InGd3O6 in R-3, No. 148, (0001) slab by DFT-r2SCAN → surface energy σ 1.3 J m-2
Ga3CuTa2 in P6_3/mmc, No. 194, (11-20) slab by DFT-r2SCAN → surface energy σ 1.7 J m-2
Sr2CdP2 in Cmc21, (011) surface by r2SCAN+rVV10 → surface energy σ 0.9 J m-2
SrGaSn in P63/mmc, (10-12) surface by r2SCAN+rVV10 → surface energy σ 0.9 J m-2
PrCsS2 in P6_3/mmc, No. 194, (10-12) slab by r2SCAN+rVV10 → surface energy σ 0.6 J m-2
Mo6Fe11C5 in C2/m, (001) surface by DFT-r2SCAN → surface energy σ 2.5 J m-2
Pt4Si in P4/nmm, No. 129, (111) slab by DFT-r2SCAN → surface energy σ 1.7 J m-2
ordered Hg0.2Cd0.8S in R3m, No. 160, (11-23) slab by r2SCAN+rVV10 → surface energy σ 0.6 J m-2
GaHf3O in Cmcm, No. 63, (130) slab by DFT-PBEsol → surface energy σ 1.7 J m-2
IrMg4Ca in Cmcm, No. 63, (021) slab by DFT-r2SCAN → surface energy σ 0.8 J m-2
GaGeSe in R-3m, No. 166, (0001) slab by r2SCAN+rVV10 → surface energy σ 0.1 J m-2
rubidium trifluoromethanolate in P2_1/c, No. 14, (10-1) slab by r2SCAN+rVV10 → surface energy σ 0.2 J m-2
phosphoryl bromide in Pnma, No. 62, (001) slab by r2SCAN+rVV10 → surface energy σ 0.1 J m-2
ordered Sn0.25Si0.75O2 in Immm, No. 71, (011) slab by DFT-r2SCAN → surface energy σ 0.9 J m-2
Nb3B2 in P4/mbm, (310) surface by DFT-r2SCAN → surface energy σ 3.4 J m-2
Sn4Rh6B in P6_3/mmc, No. 194, (20-21) slab by DFT-r2SCAN → surface energy σ 1.5 J m-2